According to r²SCAN+rVV10, the (100) surface of tetragonal RaHgTe2 (radium mercury telluride) in I4/mcm has a γ_surf of 0.38 J/m². At the the study of a defect (r²SCAN+rVV10, against HSE06's band edges, with one trapped carrier's self-interaction removed) level, Zr on Pa's site in PaOI3 in Pnma shows a mid-gap defect formation energy in the most favourable chemical-potential limit of 0.79 eV. At the r²SCAN+rVV10 level, tetragonal BaHfN2 (barium hafnium nitride) in P4/nmm shows a ρ_calc of 8.04 g/cm³, a formation energy ΔEcp relative to the most competing phases of -111 meV/atom and a cohesive energy per atom of 6.28 eV/atom. At the r2SCAN level, MgHgAs4 in C2 shows a mean atomic volume of 25.1 Å3/atom. At the r²SCAN+rVV10 level, cubic ordered CdSe0.25S0.75 in Pm-3m shows a formation energy of -0.72 eV/atom. At the r2SCAN level, CoNi3Pd2 in C2/m shows a mean atomic volume of 12.3 Å3/atom. According to r2SCAN, the H interstitial (H_{i}) in hexagonal Ni6GeP2 in P-62m has a binding energy of a single interstitial H atom of -0.87 eV, an effective volume of one added hydrogen atom of 10.0 Å³ and a Δμ_tot of the cell upon incorporation of a single H atom of 0.00 Bohr magnetons. According to r2SCAN, orthorhombic Dy(CN2)F in Cmcm has a ρ_calc of 6.30 g/cm³ and a formation energy ΔEcp relative to the most competing phases of 18 meV/atom. At the HSE06 level, TlBO3 in R-3c shows a computed smallest valence-to-conduction band separation at the same k-point of 2.79 eV. At the r2SCAN level, the He interstitial (He_{i}) in trigonal intermetallic Y2Pt5Ga4 in P-3m1 (remark: in a cell of 33 atoms) shows a binding energy of a single interstitial He atom of -1.06 eV and an effective volume of one added helium atom of 2.9 Å³. According to r2SCAN, SrGeN2 in P21/c has a mean atomic volume of 15.2 Å3/atom. At the r²SCAN+U level, perovskite HgTiO3 in R-3c shows a mean atomic volume of 11.4 Å3/atom.